formula	symmetry	theory	mean E_vac for a set of vacancies [eV]
ordered HfGa0.5Al0.5	P4/mmm	r2SCAN	1.54
Ti4Fe3Co	R-3m	r2SCAN	1.66
Nb4CoGa	P4/mcc	r2SCAN	2.57
Ni8GeSi7	P-1	r2SCAN	1.22
Hf4MoGe3	I4/mcm	r2SCAN	1.97
TiNbFe2CoSi	Cmc21	r2SCAN	2.39
Sc2HfFe5Co	P-3m1	r2SCAN	2.89
ScHfSn	P4/nmm	r2SCAN	2.42
SrTh2GeBiSb	P3m1	r²SCAN+rVV10	3.01
VRu3Ir2	P1	r2SCAN	2.67
Ti3W2NiCu3	I4mm	r2SCAN	2.10
Ho3Cu2Si4	P-62m	r2SCAN	2.07